DFT results

At the GGA-PBEsol level, La2Ge2Se [R-3m, #166] (shear strain of +0.75% between the [0001] and [11-20] directions) (remark: without LO-TO splitting) shows a highest Γ-point phonon frequency of 202 1/cm.
At the r²SCAN level, ScLiS2 [P3m1, #156] (remark: without LO-TO splitting) shows a highest Γ-point phonon frequency of 413 1/cm.
According to HISS, CsCl-type CoHf (lattice fixed to that of CoIn) (remark: without LO-TO splitting) has a highest Γ-point phonon frequency of 172 1/cm.
At the HSE level, LiC2Se2 [C2/m, #12] (remark: without LO-TO splitting) shows a highest Γ-point phonon frequency of 1475 1/cm.
At the r²SCAN level, ferroelectric LiTaO3 [R3c] (+3% uniaxial strain along [0001], other dimensions held) (remark: without LO-TO splitting) shows a highest Γ-point phonon frequency of 900 1/cm.
At the GGA-PBEsol level, In2GaP3 [P3m1, #156] (remark: without LO-TO splitting) shows a highest Γ-point phonon frequency of 357 1/cm.
According to PET-OMat-S (machine-learned potential), CaNi3Zn2 [P6/mmm] (remark: without LO-TO splitting) has a highest Γ-point phonon frequency of 286 1/cm.
At the r²SCAN level, AcCuSeO6 [P312, #149] (remark: without LO-TO splitting) shows a highest Γ-point phonon frequency of 714 1/cm.
According to r²SCAN, Sc2O2Se [P-3m1] (-1% uniaxial strain along [0001]) (remark: without LO-TO splitting) has a highest Γ-point phonon frequency of 514 1/cm.
According to r²SCAN, Co2Pt8ZnCd [I4/mmm] (at 5 GPa) (remark: without LO-TO splitting) has a highest Γ-point phonon frequency of 253 1/cm.
According to SevenNet-0 (machine-learned potential), BaVF6 [R-3m, #166] (remark: without LO-TO splitting) has a highest Γ-point phonon frequency of 561 1/cm.
According to r²SCAN, In4As2PSb [I-4, #82] (remark: without LO-TO splitting) has a highest Γ-point phonon frequency of 295 1/cm.
At the HSE level, PdAu4Sn [C2/m, #12] (+2.25% (010) biaxial strain) (remark: without LO-TO splitting) shows a highest Γ-point phonon frequency of 135 1/cm.
At the HSE06+D3(BJ) level, PtNbSe4 [P2/m, #10] (lattice fixed to that of ZrNbSe4) (remark: without LO-TO splitting) shows a highest Γ-point phonon frequency of 272 1/cm.
According to r²SCAN, Zn2In3GaO8 [R-3m, #166] (remark: without LO-TO splitting) has a highest Γ-point phonon frequency of 624 1/cm.
At the r²SCAN level, Al4AsSb3 [P-4m2] (-1% uniaxial strain along [100]) (remark: without LO-TO splitting) shows a highest Γ-point phonon frequency of 357 1/cm.
According to HSE, InGa3As4 [Pmm2, #25] (-0.5% (010) biaxial strain) (remark: without LO-TO splitting) has a highest Γ-point phonon frequency of 269 1/cm.
At the GGA-PBEsol level, Au5In [P4/mmm, #123] (remark: without LO-TO splitting) shows a highest Γ-point phonon frequency of 147 1/cm.
At the GGA-PBEsol level, beryllium oxide [I4/m, #87] (+3% (001) biaxial strain) (remark: without LO-TO splitting) shows a highest Γ-point phonon frequency of 978 1/cm. In the lab, unstrained BeO (bromellite, P63mc) shows a highest zone-centre phonon of 1097 cm⁻¹ (Raman).
According to SevenNet-0+D3(BJ) (machine-learned potential), trifluorosilane [Cmc2_1, #36] (under 4.5 GPa) (remark: without LO-TO splitting) has a highest Γ-point phonon frequency of 2647 1/cm.
According to GGA-PBEsol, K6OTe2 [P-3m1, #164] (remark: without LO-TO splitting) has a highest Γ-point phonon frequency of 290 1/cm.
According to GGA-PBEsol, Ga4NP3 [Pmm2, #25] (remark: without LO-TO splitting) has a highest Γ-point phonon frequency of 547 1/cm.
At the rVV10 level, Ga2GeSb2Te7 [P-3m1, #164] (remark: without LO-TO splitting) shows a highest Γ-point phonon frequency of 165 1/cm.
At the GGA-PBEsol level, InGa2AlSb4 [Amm2, #38] (-2% (100) biaxial strain) (remark: without LO-TO splitting) shows a highest Γ-point phonon frequency of 319 1/cm.